{"compound": "Ti₁₃Mn₅Cu₆O₄", "space_group": "R3̄m", "system": "compare: mixture", "method": "PBEsol against the same mixture relaxed again", "PBEsol energy relative to the mixture of competing phases [meV per atom]": -33}
{"compound": "LaYCo₂Ni₆B₂", "space_group": "P6/mmm", "system": "compare: mixture", "method": "PBEsol against the same mixture relaxed again", "PBEsol energy relative to the mixture of competing phases [meV per atom]": 28}
{"compound": "Ta₂Ni₃CuGa₂", "space_group": "Pn3̄m", "system": "compare: mixture", "method": "PBEsol against the same mixture relaxed again", "PBEsol energy relative to the mixture of competing phases [meV per atom]": 65}
{"compound": "Hf₂MnIn", "space_group": "P4/mmm", "system": "compare: mixture", "method": "PBEsol against the same mixture relaxed again", "PBEsol energy relative to the mixture of competing phases [meV per atom]": 25}
{"compound": "NaAl(CO₃)₂", "space_group": "R3̄", "system": "compare: mixture", "method": "PBEsol against the same mixture relaxed again", "PBEsol energy relative to the mixture of competing phases [meV per atom]": -80}